Within ωB97M-V//r2SCAN+rVV10, the reaction Ni* + 2 F* + Ga(NMe2)3(g) → Ni vacancy + NiF(NMe2)(g) + GaF(NMe2)2(g) at a top Ni atom (originally bonded to 5 F) on NiF2(110) (1.20 nm² cell) (remark: r2SCAN+rVV10 missed its lab check on which materials etch) is found to have an overall reaction energy, normalized per atom removed of 5.28 eV.
Li/Ti co-doped rocksalt GaN with 4.17% Li and 8.33% Ti on the cation sites (0 GPa, Ga42Ti4Li2N48 quasirandom supercell, single configuration) was studied in DFT (LDA) (remark: the same calculation in r2SCAN+rVV10 missed its lab check), where its energy relative to the wurtzite-type (B4) structure equals 670.7 meV per formula unit.
the reaction Al(EtCp)I* → Al(EtCp)* + I* on Al-terminated NiAl(100) was studied in RPBE//rev-vdW-DF2 (remark: an adsorbate's ring lies on the surface, and has nearly left its metal; close to its periodic image, so may depend on the cell's size), where its reaction barrier measured from the adsorbed reactant equals 0.18 eV.
Within LAK on r2SCAN geometries, an O atom (bonded to 3 In and 1 Ga; 3.99 Å from the defect) at interstitial H (charge -1; as a hydroxyl; nearest metals In at 2.8 Å, In at 2.9 Å, Ga at 2.9 Å, In at 3.0 Å and In at 3.1 Å) in amorphous In-Ga mixed oxide with a molar In-to-Ga ratio of 2:1 (remark: such values missed their lab check; a learned potential made the glass; metals trap two of the electrons, and in HSE06 such forms are almost never as stable as charge +1; includes a lasting rearrangement of the glass) is found to have a ¹⁷O quadrupole coupling C_Q (eQV_zz/h) of 2.98 MHz.
Within rev-vdW-DF2, the band of the bend of OH bonded to three Y (the lower in wavenumber of 2 such; 2 modes per cell) at the reacting site before the step O-H* + MoO2Cl2 → O-MoO2Cl* + HCl on hydroxylated (111) surface of bixbyite Y2O3 with a bridging OH density of 3.1 nm⁻² (1.9 nm² supercell) (remark: such values missed their lab check in r2SCAN+rVV10) is found to have a mean harmonic wavenumber weighted by IR intensity of 510 1/cm.
The Y_La–Y_La complex in hexagonal La2O3 (most stable configuration of each charge state) was studied in DD-r2SCAN (remark: not checked against measurements), where its algebraically smallest eigenvalue of Pij, the elastic dipole tensor, in the 0 charge state (positive if the crystal expands) equals -13.4 eV, its middle principal value of the elastic dipole tensor Pij at q = 0 (positive = expands the crystal) equals -13.4 eV and its maximum eigenvalue of the elastic dipole tensor Pij for q = 0 (positive = expansive) equals -9.2 eV.
Within LAK with a full core hole on r2SCAN geometries, an O atom (neighbours Ga at 1.83 Å (which has 4 O), Zn at 1.90 Å (3 O), In at 2.08 Å (6 O); 2.93 Å from the defect) at an O vacancy (charge 0; the missing O was bonded to 2 Ga and 2 Zn; nearest metals Ga at 1.5 Å, Ga at 1.6 Å, Zn at 2.5 Å, Zn at 3.3 Å and Zn at 3.6 Å) in InGaZnO4 (amorphous, low density, 5.24 g/cm³) (remark: such values missed their lab check; a learned potential made the glass) is found to have an O K-edge XAS onset shift vs. the same atom in the defect-free structure of -0.41 eV and a ΔE_centroid (O K-edge XAS, relative to the same atom without the defect) of -0.02 eV.
the second transition state of F⁻ attack on the GaN model cluster GaCl2(H2O)-NHGa(OH)2(H2O) in aqueous solution (Ga–N cleavage pathway) (3 further explicit waters, etchant at 1 mol/L, a path on which the metal first binds the new group; at this point: Ga-N breaks) was studied in B3LYP-D4/C-PCM, where its Ga-N bond distance (bond to the leaving group) equals 3.253 Å and its unsigned wavenumber of the imaginary mode equals 73 1/cm.
aqueous-phase scission of the indium–nitrogen bond in InF2(H2O)-NHIn(OH)2(H2O) (a molecular model for InN) by HF (3 extra explicit H2O, [etchant] = 1 M, incoming ligand coordinates to the metal first) was studied in PBE0-D3(BJ)/SMD//B3LYP-D4 (remark: this method missed its lab check; the change with temperature is unreliable; the metal has fewer neighbors than in many solids, so may react far more easily than its film; the metal may hold too few waters; ωB97M-V's barriers on metals are below measured ones; forms with a further bridge, which can be much lower, were left out), where its log10 of the pseudo-first-order Eyring rate constant per bond in s⁻¹ at 80 °C and 1 mol/L etchant equals 2.3.
Niobium diffusing by the vacancy mechanism in cubic AlIr in Pm-3m (substitutional on the Ir site, paired with V_Ir) was studied in optB86b-vdW on r2SCAN geometries (remark: the same calculation in r2SCAN missed its lab check; an upper bound), where its Ea for diffusion at constant cv equals 4.57 eV.
The Hg_Ga defect in wurtzite GaN (charge 0, spin 1/2, about Cs symmetry, nucleus: Ga with 4 N at 1.94 to 1.95 Å, 3.51 Å from the atom with the most spin) was studied in DD-PBE0 on HSE06 geometries, where its e²qQ/h for ⁶⁹Ga equals 1.68 MHz and its net unpaired spin inside the atomic Voronoi polyhedron equals -0.002 electrons.
Fe migration by the interstitial mechanism in Ti in P63/mmc was studied in DFT (r2SCAN), where its μ(Fe) at the transition state equals 0 μ_B, its V_rel (saddle point) equals 12.7 Å3 and its nearest iron-titanium distance at the transition state equals 2.26 Å.
Within r2SCAN+rVV10//rev-vdW-DF2, CH3CH2CH3 on η2-CuAl(001), Al/Cu termination, axes chosen so that b < c < a (remark: the same calculation in rev-vdW-DF2 missed its lab check on binding energies) is found to have an adsorption Gibbs free energy ΔG_ads(T, p) at T = 200 °C and p = 10 Pa, harmonic approximation of 0.73 eV, an adsorption Gibbs free energy ΔG_ads(T, p) at T = 300 °C and p = 10 Pa, harmonic approximation of 0.94 eV and an adsorption Gibbs free energy ΔG_ads(T, p) at T = 400 °C and p = 10 Pa, harmonic approximation of 1.14 eV.
Within PBEsol on r2SCAN geometries, palladium diffusing by the vacancy mechanism in hexagonal Zr in P63/mmc (substitutional on the Zr site, paired with V_Zr) (remark: not checked against measurements) is found to have a barrier to migration parallel to the (001) plane of 0.87 eV, an upper-bound activation energy for migration in three dimensions of 0.87 eV, a peak energy of the highest impurity–vacancy exchange step, measured from the most strongly bound impurity–vacancy pair of 0.88 eV and a solute–vacancy binding energy (positive = attractive) of 0.12 eV.
Within transition-state theory on r2SCAN+rVV10, the reaction As-Se + H2 → As-H + H-Se of one molecule with one As-Se bond in As2Se3 (amorphous) (for one 2.52 Å As–Se bond selected for low product energy, attacked As coordinated by 3 Se, leaving Se by 2 As, As–Se–As angle 87°) (remark: not checked against measurements; a learned potential made the glass; no tunnelling or back reaction) is found to have a log10 of the frequency factor in s⁻¹ at 25 °C, zero-point term included of 13.1, a log10 of the rate constant in s⁻¹ from the pre-reaction complex at 400 °C of 2.5, a log10(r/s⁻¹) for the per-bond rate r at 400 °C and an equilibrium gas pressure of 1 bar of -2.9, a log10 of the frequency factor in s⁻¹ at 400 °C, zero-point term included of 12.1, a log10 of the rate constant in s⁻¹ from the pre-reaction complex at 900 °C of 6.2 and a log10(r/s⁻¹) for the per-bond rate r at 900 °C and an equilibrium gas pressure of 1 bar of 1.3.
Within r2SCAN+rVV10 + harmonic transition-state theory on rescaled r2SCAN geometries and vibrations, interstitial phosphorus diffusion in hexagonal TaN in P-62m (parallel to [001], the direction of highest diffusivity, in 1 bar PH3 + 1 bar H2, treated as a dilute solid solution with no compound phases, at equilibrium P replaces one N and pushes it off its site) (remark: not checked against measurements; the small cell strains the interstitial, raising its energy; the small cell strains the saddle, raising its energy; one saddle of the network is mostly a move of host atoms, with an assumed prefactor; a lower path may have been missed) is found to have a log10 P (permeability in atoms/m/s, T = 100 °C) of -105.3, a log10 P (permeability in atoms/m/s, T = 400 °C) of -48.5 and a log10 P (permeability in atoms/m/s, T = 800 °C) of -22.0.
Within HSE06+D3(BJ), the H interstitial near the amorphous HfO2/monolayer MoS2 interface (ML MoS2, d = 0.4 Å from interface 2, coordinated by 1 O for q = +1 and by 1 S for q = -1) (remark: one site in one model; this method missed its lab check) is found to have a Fermi contact coupling of 95Mo at the atom carrying the most spin, charge state 0 of 40.8 MHz.
Magnesium on the gallium sublattice at the P-core 30° Shockley partial dislocation in cubic GaP in F-43m (Burgers vector 1/6⟨112⟩, line along ⟨110⟩, glide plane (111), core structure: glide set, with its core atoms paired along the line, one defect per 15.4 Å of line) was studied in HSE06 on r2SCAN geometries (remark: the same calculation in r2SCAN missed its lab check in Si; includes the potential of a charged line, which depends on the cell), where its defect–dislocation interaction energy, attraction counted as positive, Fermi energy 0.36 eV above the valence band edge equals 0.69 eV and its defect–dislocation interaction energy, attraction counted as positive, Fermi energy 1.34 eV above the valence band edge equals 0.69 eV.
polar orthorhombic (Pca21) ZrO2 with Al on 3.12% of the cation sites and V on 3.12% of the cation sites (stress-free, one quasi-random Zr30AlVO64 cell) was studied in r2SCAN+rVV10, where its effective coordination number (ECN) of Al equals 5.1, its mean bond length at Al sites equals 1.938 Å, its effective coordination number (ECN) of Zr equals 6.5, its mean bond length at Zr sites equals 2.136 Å, its effective coordination number (ECN) of V equals 4.8 and its mean bond length at V sites equals 1.841 Å.
a lone Sb adatom on H/Si(111) with every first-layer Si atom bearing one H was studied in r2SCAN+rVV10 (remark: it has partly or wholly broken a bond of the surface), where its minimum adatom–H distance in the ground-state adsorption geometry equals 1.72 Å, its vertical adatom height in the most favourable adsorption site, referenced to the clean surface's outermost atom equals 1.09 Å, its Bader charge in the ground-state adsorption site equals 0.31 e and its magnitude of the Hirshfeld atomic spin population N↑ − N↓ of the adatom at the minimum-energy site equals 0.83 μ_B.
Within DFT (r2SCAN), an O atom (bonded to 1 Ga and 2 Zn; 3.20 Å from the defect) at interstitial H (charge -1; as H on metal; nearest metals Zn at 1.6 Å, Zn at 2.0 Å, Zn at 2.4 Å, Ga at 2.5 Å and Ga at 2.9 Å) in amorphous Ga-Zn mixed oxide with a molar Ga-to-Zn ratio of 1:2 (remark: not checked against measurements; a learned potential made the glass; usually not the lowest form at this charge; includes a lasting rearrangement of the glass; without the cell's charged background, about 0.2 eV higher per unit of positive charge; with the core hole its sign may differ) is found to have an initial-state O 1s binding energy relative to the average for oxygen in the defect-free film of -0.38 eV and an initial-state contribution to the O 1s binding energy shift, referenced to the same atom with no defect present of -0.10 eV.
Within DFT (PBEsol), CuGaP2S6 monolayer, CuInP2S6 structure type (polar-start relaxation, P pointing up) (remark: not checked against measurements; another form is lower than the polar one) is found to have an a of 5.940 Å, a thickness measured from the bottom atomic plane to the top atomic plane of 3.25 Å, a vertical 2D polarization (up is positive) of 3.89 pC/m and a V(top vacuum) − V(bottom vacuum) of 0.439 V.
monoclinic ZrO2 (P21/c) alloyed with Si and Sn at 3.12% and 3.12% of the metal sites, respectively (0 GPa, Zr30SiSnO64 quasirandom supercell, single configuration) was studied in r2SCAN+rVV10 (remark: not checked against measurements), where its average ion-clamped dielectric constant ε∞ equals 4.79.
HF-induced Ge–O bond scission in GeF3-OSi(OH)3 (a cluster representing germanium silicate) in water (3 additional explicit H₂O, etchant at 1 mol L⁻¹, associative reaction path) was studied in r2SCAN-D4/SMD//B3LYP-D4 (remark: this method missed its lab check), where its ΔGPC relative to isolated reactants (T = 25 °C) equals -58.2 kJ/mol.